Simulation summary

Crystal & Symmetry & Case & Functional & Remark & Result \\
\hline
As2Br2ClI3 & - & 2D form & HSEsol & doubtful & conduction band minimum below the vacuum level 4.00 eV \\
Cd3SeTe2 & Imm2 & (001)-plane biaxial strain: +2.25% & bond-order (force field) & - & average volume per atom 32.3 Å³ per atom \\
HfZrTaO6 & P3m1 & - & MACE-MPA-0 (machine-learned potential) & - & bulk elastic modulus 266 GPa \\
yttrium scandium tantalum oxide (Y5ScTa2O14) & C2/m & - & mBJ & doubtful & conduction-band effective mass 3.51 m0 \\
gold silver antimonide (Au2AgSb) & P-6m2 & - & DFT-PBE & - & N(E) within ~0.2 eV of E_F 0.440 states/eV per atom; ⟨v_F⟩ 8.397 10⁵ m/s \\
EuFe2PAs & I4mm & - & DFT-PBE & - & largest local magnetic moment (spin contribution) 6.491 μ_B \\
zirconium tantalum tungsten carbide (ZrTa2WC4) & Cmmm & (010)-plane biaxial strain: +1% & PW91 & - & N(E) within ~0.2 eV of E_F 0.316 states/eV per atom \\
OsGe & P213 & +1.6% biaxial strain in the (111) plane, other dimensions held & HSE06@PBE & - & calculated E_gap 0.80 eV \\
Hf2ZrSiO8 & Cmmm & - & DFT-r2SCAN & - & crystallographic density D_x 7.428 g/cc; average distance from each atom to its closest neighbor 1.920 Å; cell parameter a 6.575 Å; b lattice parameter 6.612 Å; c lattice constant 6.215 Å; ⟨d_NN⟩ (Si site, 6-fold coordination) 1.830 Å \\
lanthanum chromium germanide (LaCrGe2) & Cmcm & - & DFT-PBE & - & N(E) within ~0.2 eV of E_F 0.617 states/eV per atom; near-E_F spin polarization -13.52 %; largest local magnetic moment (spin contribution) 3.067 μ_B \\
CsCl-type LiMg & - & 1.5 GPa & revPBE & - & average volume per atom 19.8 Å³ per atom \\
tantalum ruthenium phosphide (Ta3Ru3P2) & Pm & - & PET-OMat-S (machine-learned potential) & doubtful: it relaxed to a cell whose proportions differ from the given one's by over 8%; without LO-TO splitting & top zone-centre optical mode 415 cm-1 \\
Cs2Sn2Cl3Br3 & P4mm & uniaxially strained by +1.6% along [100] & SevenNet-l3i5 (machine-learned potential) & - & average volume per atom 38.7 Å³ per atom \\
PtNi7Ge7Si & Cm & - & DFT (LDA) & doubtful: it includes the strain energy of another functional's geometry & ΔE_f -0.41 eV/atom \\
ReMoS4 & P-6m2 & - & rev-vdW-DF2 & - & average volume per atom 17.6 Å³ per atom \\
Sc4IrPtGa2 intermetallic & R-3m & (0001)-plane biaxial strain: +1.6% & PET-OMat-S (machine-learned potential) & - & strain energy 5.521 meV/atom; average of the two in-plane principal stresses (tension taken as positive) 2.979 GPa \\
yttrium gallium oxide (YGa3O6) & R3 & - & DFT-PBE & - & ΔE_f -2.18 eV/atom \\
gallium aluminum antimonide (GaAlSb2) & R3m & uniaxially strained by -4.5% along [11-20] & PET-OMat-S (machine-learned potential) & - & strain energy 15.94 meV/atom; axial stress under uniaxial loading (tensile positive) -3.759 GPa \\
indium gallium selenide (InGaSe2) & P4/mmm & (001)-plane biaxial strain: +1.5% & DFT-PBEsol & - & average volume per atom 22.6 Å³ per atom \\
AuPdAl4 & Cccm & - & DFT-PBE & doubtful: the average over energy may be far from the value at the Fermi level itself, and can even change the other way & N(E) within ~0.4 eV of E_F 0.377 states/eV per atom \\
In4Al2NSb5 & P3m1 & - & SevenNet-0 (machine-learned potential) & - & lowest Γ-point phonon frequency excluding acoustic modes (imaginary reported as negative) -255.4 cm-1 \\
magnesium zinc oxide (Mg4Zn3O7) & Imm2 & (010)-plane biaxial strain: +3% & rigid-ion Morse (force field) & - & average volume per atom 9.7 Å³ per atom \\
trigonal tellurium & - & - & CHGNet 0.3.0 (machine-learned potential) & doubtful: it relaxed to a cell whose proportions differ from the given one's by over 8% & lowest Γ-point phonon frequency excluding acoustic modes (imaginary reported as negative) 19.30 cm-1 \\
barium ruthenium tin oxide (Ba2RuSnO6) & P4/mmm & - & SevenNet-l3i5 (machine-learned potential) & - & bulk elastic modulus 152 GPa \\
GeSiC & Imm2 & +2% biaxial strain in the (001) plane & RPBE & - & N(E) within ~0.2 eV of E_F 0.035 states/eV per atom \\
hafnium titanium oxide (Hf2TiO6) & Immm & - & r2SCAN0 & - & calculated minimum direct energy gap 4.306 eV \\
Ti2NbMoC4 & P2/m & on the lattice of Ti2HfMoC4 & DFT-r2SCAN & - & N(E) within ~0.2 eV of E_F 0.375 states/eV per atom \\
NiV2 & Fm-3m & - & DFT-r2SCAN & - & ΔE_f 0.49 eV/atom \\
AlB3N3P & Pmm2 & - & r2SCAN+D3(BJ) & - & average volume per atom 11.4 Å³ per atom \\
CoNiAl2 & P4/mmm & - & DFT (LDA) & - & average volume per atom 11.1 Å³ per atom \\
CdGeNBi & P3m1 & - & DFT-PBEsol & - & N(E) within ~0.2 eV of E_F 0.221 states/eV per atom; ⟨v_F⟩ 4.138 10⁵ m/s; single-crystal elastic constant C11 74.66 GPa; single-crystal elastic constant C12 37.07 GPa; single-crystal elastic constant C13 39.02 GPa; single-crystal elastic constant C33 83.81 GPa \\
Ga3AsSb2 & Imm2 & -2.4% [100] uniaxial strain, lateral dimensions fixed & DFT-PBE & - & strain energy 5.062 meV/atom; axial stress under uniaxial loading (tensile positive) -2.488 GPa \\